We ran HSE06 hybrid DFT on the fluorine–lithium complex (F_O–Li_Zn) in Ga1 In1 O4 Zn1 (space group P2/m) (ordered cation arrangement, most stable geometry at each charge q) (remark: not checked against measurements) and found that its charge-state transition level (+1/0) referenced to the VBM is 0.21 eV, its shift per unit pressure of the (+1/0) defect level measured from the valence band edge, E_T − E_V is -22 meV/GPa and its pressure coefficient of E_C − ε(+1/0) is 45 meV/GPa.

We ran HSE06 + a hydrogenic model with r2SCAN's band mass on As on S's site in 2H-WS2 (space group P63/mmc) (remark: not checked against measurements) and found that its charge-state transition level (0/-1) referenced to the VBM is 0.09 eV and its charge-state transition level (0/-1) under the CBM is 1.50 eV.

When zinc in an interstitial position in cubic Y2O3 is calculated with HSE06 hybrid DFT (remark: a lower state may be missing; a charge may not be stable; the host's gap may be too narrow; this method missed its lab check), the charge-state transition level (0/-1) referenced to the VBM is 4.92 eV and the charge-state transition level (0/-1) under the CBM is 0.73 eV.

We ran r2SCAN+rVV10 with HSE06 band edges on tungsten in an interstitial position in As1 In4 P3 (space group P-43m) (chemically ordered alloy) (remark: a lower state may be missing; spin-orbit coupling matters here, and is left out; less sure for a partly filled d or f shell; a charge may not be stable; an unsure finite-size correction) and found that its charge-state transition level (+4/+3) referenced to the VBM is 0.17 eV and its charge-state transition level (+4/+3) under the CBM is 0.98 eV.

We ran HSE06 hybrid DFT on interstitial Si in beta-Si3N4 (space group P63/m) (net spin 0 μB at charge +2 and 1 μB at charge +1) and found that its charge-state transition level (+2/+1) referenced to the VBM is 2.20 eV and its charge-state transition level (+2/+1) under the CBM is 3.57 eV.

When tantalum replacing magnesium in rutile MgF2 is calculated with G0W0@r2SCAN + r2SCAN relaxation energies (remark: spin-orbit coupling matters here, and is left out; less sure for a partly filled d or f shell; an unsure finite-size correction; the host's gap may be too narrow; not converged with the cell's size; not checked against measurements), the charge-state transition level (+3/+2) referenced to the VBM is 4.50 eV.

We ran r2SCAN with HSE06 band edges on manganese in an interstitial position in wurtzite GaN (remark: a lower state may be missing; less sure for a partly filled d or f shell; the host's gap may be too narrow) and found that its charge-state transition level (+2/+1) referenced to the VBM is 2.41 eV, its charge-state transition level (+2/+1) under the CBM is 0.81 eV, its charge-state transition level (+1/0) referenced to the VBM is 3.07 eV and its charge-state transition level (+1/0) under the CBM is 0.14 eV.

We ran r2SCAN with HSE06 band edges on arsenic in an interstitial position in baddeleyite-type HfO2 (remark: a lower state may be missing; an unsure finite-size correction; the host's gap may be too narrow) and found that its charge-state transition level (+5/+3) referenced to the VBM is 1.01 eV, its charge-state transition level (+5/+3) under the CBM is 4.68 eV, its charge-state transition level (+3/+1) referenced to the VBM is 2.89 eV and its charge-state transition level (+3/+1) under the CBM is 2.80 eV.

We ran HSE06 hybrid DFT on nickel in an interstitial position in Al1 As4 In3 (space group P-43m) (chemically ordered alloy) (remark: a lower state may be missing; spin-orbit coupling matters here, and is left out; less sure for a partly filled d or f shell; this method missed its lab check) and found that its charge-state transition level (+1/0) referenced to the VBM is 0.97 eV and its charge-state transition level (+1/0) under the CBM is 0.07 eV.

We ran HSE06 hybrid DFT on an adatom of Sb on free-standing monolayer InSe (remark: such values missed their lab check) and found that its charge-state transition level (+1/0) referenced to the VBM is 1.26 eV, its charge-state transition level (+1/0) under the CBM is 1.01 eV and its vacuum-referenced (+1/0) charge transition level is -5.17 eV.

We ran G0W0@r2SCAN + r2SCAN relaxation energies on arsenic replacing oxygen in α-TeO2 (remark: the host's gap may be too narrow; not converged with the cell's size; not checked against measurements) and found that its charge-state transition level (+3/+1) referenced to the VBM is 2.31 eV and its charge-state transition level (+1/-1) referenced to the VBM is 2.48 eV.

When the nitrogen–tin complex (N_Si–Sn_Si) in diamond cubic Si (lowest-energy configuration for each charge state) is calculated with r2SCAN meta-GGA, the charge-state transition level (+1/0) referenced to the VBM is 0.41 eV, the shift per unit pressure of the (+1/0) defect level measured from the valence band edge, E_T − E_V is 8 meV/GPa and the pressure coefficient of E_C − ε(+1/0) is -25 meV/GPa.

We ran DD-r2SCAN on copper replacing silicon in sinoite (Si2N2O) (lowest-energy configuration for each charge state) (remark: not checked against measurements) and found that its charge-state transition level (-2/-3) referenced to the VBM is 6.94 eV, its shift per unit pressure of the (-2/-3) defect level measured from the valence band edge, E_T − E_V is 19 meV/GPa and its pressure coefficient of E_C − ε(-2/-3) is 44 meV/GPa.

When nickel replacing strontium in cubic SrTiO3 is calculated with HSE06 hybrid DFT (remark: less sure for a partly filled d or f shell; the host's gap is unsure; this method missed its lab check), the charge-state transition level (+1/0) referenced to the VBM is 1.05 eV, the charge-state transition level (+1/0) under the CBM is 2.28 eV, the charge-state transition level (0/-1) referenced to the VBM is 2.95 eV and the charge-state transition level (0/-1) under the CBM is 0.38 eV.

We ran HSE06 hybrid DFT on silver replacing aluminum in alpha-Al2O3 (space group R-3c) (lowest-energy configuration for each charge state) (remark: not checked against measurements) and found that its charge-state transition level (-1/-2) referenced to the VBM is 3.73 eV, its shift per unit pressure of the (-1/-2) defect level measured from the valence band edge, E_T − E_V is 21 meV/GPa and its pressure coefficient of E_C − ε(-1/-2) is 30 meV/GPa.

We ran HSE06 hybrid DFT on an adatom of Sb on free-standing monolayer PdSe2 (pentagonal) (remark: such values missed their lab check) and found that its charge-state transition level (+1/0) referenced to the VBM is 0.53 eV, its charge-state transition level (+1/0) under the CBM is 1.68 eV, its vacuum-referenced (+1/0) charge transition level is -5.45 eV, its charge-state transition level (0/-1) referenced to the VBM is 1.70 eV, its charge-state transition level (0/-1) under the CBM is 0.51 eV and its vacuum-referenced (0/-1) charge transition level is -4.27 eV.

When iron replacing zirconium in monoclinic ZrO2 (space group P2_1/c) is calculated with HSE06 hybrid DFT (remark: less sure for a partly filled d or f shell; the host's gap may be too narrow; this method missed its lab check), the charge-state transition level (+2/0) referenced to the VBM is 0.63 eV, the charge-state transition level (+2/0) under the CBM is 4.64 eV, the charge-state transition level (0/-1) referenced to the VBM is 0.76 eV, the charge-state transition level (0/-1) under the CBM is 4.51 eV, the charge-state transition level (-1/-2) referenced to the VBM is 3.46 eV and the charge-state transition level (-1/-2) under the CBM is 1.81 eV.

When copper in an interstitial position in Hf1 O4 Zr1 (space group P2_1) (chemically ordered alloy) is calculated with HSE06 hybrid DFT (remark: a lower state may be missing; the carriers may be the host's own; less sure for a partly filled d or f shell; the host's gap may be too narrow; this method missed its lab check), the charge-state transition level (+3/+2) referenced to the VBM is 0.38 eV, the charge-state transition level (+3/+2) under the CBM is 5.36 eV, the charge-state transition level (+2/+1) referenced to the VBM is 2.15 eV, the charge-state transition level (+2/+1) under the CBM is 3.60 eV, the charge-state transition level (+1/-1) referenced to the VBM is 4.63 eV and the charge-state transition level (+1/-1) under the CBM is 1.12 eV.

We ran HSE06 hybrid DFT on substitutional N at the Zr site in a freestanding β-ZrNCl monolayer (remark: one charge is never the lowest in HSE06 (negative U); such values missed their lab check) and found that its charge-state transition level (+1/0) referenced to the VBM is 1.89 eV, its charge-state transition level (+1/0) under the CBM is 1.00 eV, its vacuum-referenced (+1/0) charge transition level is -5.54 eV, its charge-state transition level (0/-1) referenced to the VBM is 1.35 eV, its charge-state transition level (0/-1) under the CBM is 1.54 eV and its vacuum-referenced (0/-1) charge transition level is -6.08 eV.

We ran HSE06 hybrid DFT on Ag on Si's site in 4H-SiC (space group P63mc) (on the hexagonal site of Si, net spin 2 μB at charge -1 and 1 μB at charge -2) (remark: the spin is unsure) and found that its charge-state transition level (-1/-2) referenced to the VBM is 2.01 eV and its charge-state transition level (-1/-2) under the CBM is 1.13 eV.

When Se-for-W substitution in a suspended 2H Janus WSSe monolayer is calculated with r2SCAN+rVV10 (remark: such values missed their lab check), the charge-state transition level (+1/0) referenced to the VBM is 0.11 eV, the charge-state transition level (+1/0) under the CBM is 1.74 eV, the vacuum-referenced (+1/0) charge transition level is -5.56 eV, the charge-state transition level (0/-1) referenced to the VBM is 1.30 eV, the charge-state transition level (0/-1) under the CBM is 0.55 eV and the vacuum-referenced (0/-1) charge transition level is -4.37 eV.

When tin replacing molybdenum in molybdenite (MoS2) (space group P6_3/mmc) is calculated with G0W0@r2SCAN + r2SCAN+rVV10 relaxation energies (remark: not converged with the cell's size; not checked against measurements), the charge-state transition level (-1/-2) referenced to the VBM is 0.95 eV.

We ran G0W0@r2SCAN + r2SCAN+rVV10 relaxation energies on boron in an interstitial position in ZB InP (remark: a lower state may be missing; not converged with the cell's size; not checked against measurements) and found that its charge-state transition level (+1/0) referenced to the VBM is 1.40 eV.

We ran r2SCAN+rVV10 with spin–orbit coupling on the in-layer N interstitial in free-standing MoSi2N4 monolayer (remark: the same atoms are lower as another defect; such values missed their lab check) and found that its charge-state transition level (+1/0) referenced to the VBM is 0.03 eV, its charge-state transition level (+1/0) under the CBM is 1.87 eV, its vacuum-referenced (+1/0) charge transition level is -5.44 eV, its charge-state transition level (0/-1) referenced to the VBM is 0.87 eV, its charge-state transition level (0/-1) under the CBM is 1.03 eV and its vacuum-referenced (0/-1) charge transition level is -4.60 eV.

When a vacancy of S in free-standing monolayer MoSSe (Janus 2H) is calculated with HSE06 hybrid DFT (remark: a charge is only barely stable; such values missed their lab check), the charge-state transition level (+1/0) referenced to the VBM is 0.03 eV, the charge-state transition level (+1/0) under the CBM is 2.08 eV and the vacuum-referenced (+1/0) charge transition level is -6.04 eV.

We ran DD-RSH-CAM on lithium replacing silicon in alpha-quartz SiO2 (space group P3_221) (remark: not converged with the cell's size; the host's gap may be too wide) and found that its charge-state transition level (+3/+2) referenced to the VBM is 3.31 eV and its charge-state transition level (+3/+2) under the CBM is 7.61 eV.

When manganese replacing tungsten in 2H-WSe2 (space group P6_3/mmc) is calculated with r2SCAN+rVV10 with HSE06 band edges (remark: less sure for a partly filled d or f shell; this method missed its lab check), the charge-state transition level (0/-1) referenced to the VBM is 0.91 eV and the charge-state transition level (0/-1) under the CBM is 0.60 eV.

We ran dielectric-dependent range-separated hybrid r2SCAN on bismuth adatom on free-standing single-layer 1T-ZrS2 (remark: such values missed their lab check) and found that its charge-state transition level (+2/+1) referenced to the VBM is 1.47 eV, its charge-state transition level (+2/+1) under the CBM is 1.39 eV, its vacuum-referenced (+2/+1) charge transition level is -6.04 eV, its charge-state transition level (+1/0) referenced to the VBM is 1.87 eV, its charge-state transition level (+1/0) under the CBM is 0.99 eV and its vacuum-referenced (+1/0) charge transition level is -5.64 eV.

We ran HSE06 hybrid DFT on sodium replacing germanium in zincblende GeSi (remark: not converged with the cell's size) and found that its charge-state transition level (-1/-2) referenced to the VBM is 0.73 eV and its charge-state transition level (-1/-2) under the CBM is 0.37 eV.

When nitrogen incorporated in place of oxygen in an amorphous In-Ga-O network (In-to-Ga ratio of 1 to 5) (at an O position whose bonds measured 1.82 and 1.85 Å to Ga and 2.13 Å to In before the defect was introduced) is calculated with r2SCAN meta-GGA (remark: a learned potential made the glass; not checked against measurements, and a related check on crystals missed; one site in one model), the charge-state transition level (+1/-1) referenced to the VBM is 0.82 eV.

When hydrogen in an interstitial position in cristobalite-like GeSe2 (space group I-42d) is calculated with DD-RSH-CAM (remark: not checked against measurements), the charge-state transition level (+1/-1) referenced to the VBM is 1.80 eV and the charge-state transition level (+1/-1) under the CBM is 1.07 eV.

When bromine replacing selenium in cubic ZnSe is calculated with HSE06 + a hydrogenic model with r2SCAN's band mass (remark: the host's gap may be too narrow; this method missed its lab check), the charge-state transition level (+1/0) referenced to the VBM is 2.40 eV and the charge-state transition level (+1/0) under the CBM is 0.02 eV.